Calculated properties

At the PET-OMAD-S (machine-learned potential) level, Hg3PbS4 (P-43m) (remark: doubtful: the cell and its end members may not have kept one structure) shows an excess enthalpy over a mechanical mixture of F-43m HgS and F-43m PbS of 18.07 meV/atom.